We ran HSE06 (partly with r2SCAN force constants) + T-matrix and Boltzmann transport on the Gd_C defect in cubic diamond (carbon) (charge state -1, free-carrier scattering neglected, defect concentration 1 × 10²⁰ cm⁻³) (remark: the same calculation in r2SCAN missed its lab check on dopants that give free carriers; from a small supercell, whose images affect the defect strongly) and found that its κph at T = 200 K is 377 W/m·K, its κph at T = 400 K is 391 W/m·K and its κph at T = 600 K is 375 W/m·K.

We ran PBEsol (partly with r2SCAN force constants) + T-matrix and Boltzmann transport on the Te_C defect in 4H-silicon carbide (4H phase, k-type C position, uncharged, defect conc. 1E20/cm3, directional avg.) (remark: the same calculation in r2SCAN missed its lab check; from a small supercell, whose images affect the defect strongly) and found that its κph at T = 200 K is 175 W/m·K, its κph at T = 400 K is 99.9 W/m·K and its κph at T = 600 K is 73.8 W/m·K.

We ran HSE06 (partly with r2SCAN force constants) + T-matrix and Boltzmann transport on the Ca_Mg defect in periclase (magnesium oxide) (1 × 10²⁰ neutral defects per cubic centimeter) (remark: the same calculation in r2SCAN missed its lab check) and found that its κph at T = 200 K is 76.2 W/m·K, its κph at T = 400 K is 35.8 W/m·K and its κph at T = 600 K is 22.8 W/m·K.

When the H_N defect in cubic boron nitride (BN) (space group #216) (defect charge +1, spin moment 1 μB, 1×10²⁰ defects per cm³, phonon-electron scattering not included) is calculated with r2SCAN + T-matrix and Boltzmann transport (remark: this method missed its lab check on dopants that give free carriers; the defect's scattering is probably a little low; leaves out scattering by the defect's spin or reorientation), the κph at T = 200 K is 420 W/m·K, the κph at T = 400 K is 229 W/m·K and the κph at T = 600 K is 200 W/m·K.